Computed values

HSE gives W_Si in 4H-SiC (4H polytype, charge +1, spin 1/2, on the quasi-cubic site of Si, about Cs symmetry, nucleus: W with 4 C at 1.98 to 2.01 Å, part of the defect and with the most spin) (remark: transition-metal guests' couplings missed their lab check; the orbital term is left out, and may be large; the isotropic part lacks core polarization; in a test radical the isotropic part was over 25% off the all-electron value) a ¹⁸³W anisotropic HFCC (A∥ − A_iso)/2 of 25.0 MHz.
r²SCAN on HSE06 geometries gives interstitial W in monoclinic HfO2 (space group P21/c) (charge -3, spin 1/2, about C1 symmetry, nucleus: W with 4 O at 2.09 to 2.23 Å and 6 Hf at 2.57 to 2.75 Å, part of the defect and with the most spin) (remark: transition-metal guests' couplings missed their lab check; this charge is never the stable one; the orbital term is left out, and may be large; the isotropic part lacks core polarization; in a test radical the isotropic part was over 25% off the all-electron value) a ¹⁸³W anisotropic HFCC (A∥ − A_iso)/2 of 22.2 MHz.
DD-PBE0 on HSE06 geometries gives W_i in GaN (gallium nitride) (charge +3, spin 1/2, about Cs symmetry, nucleus: W with 5 N at 1.97 to 2.49 Å and 1 Ga at 2.40 Å, part of the defect and with the most spin) (remark: transition-metal guests' couplings missed their lab check; the orbital term is left out, and may be large; the isotropic part lacks core polarization) a ¹⁸³W anisotropic HFCC (A∥ − A_iso)/2 of -29.4 MHz.